First-principles data

r2SCAN predicts that tetragonal Ca4AgO5 (space group No. 87) has a formation energy per atom of -2.60 eV/atom.